Formula & Symmetry & System & Theory & Surface energy [J/m²] \\
\hline
monoclinic AlGa$_{2}$InO$_{6}$ & C2/c & (001) face, 10.4 Å thick film & PBEsol & 1.39 \\